crystal & case & theory & remark & switching barrier Eb [meV per formula unit] \\
\hline
wz-ZnO with a cation-site Mg concentration of 66.7% & (0001) film, εxx = εyy = +2%, single SQS cell (Mg32Zn16O48), lowest unconstrained switching pathway found, 48 f.u. switched & DFT (PBEsol) & not checked against measurements; its saddle is one of uniform reversal & 37.6 \\